crystal & space group & case & theory & result \\
\hline
Ca2MgAs2 & Cmc21 & Se on As's site, site 4a at 0 0.18 0.75 & hybrid DFT (HSE06) & ε(0/+) − E$_{v}$ 1.87 eV; E$_{c}$ − ε(0/+) 0.02 eV \\
Ca$_{2}$BiO$_{2}$(AsO$_{4}$) & #36 & (110)-oriented surface, O-terminated, with CaO beneath, from the bulk band edges & hybrid DFT (HSE06) & conduction band minimum below the vacuum level 1.54 eV \\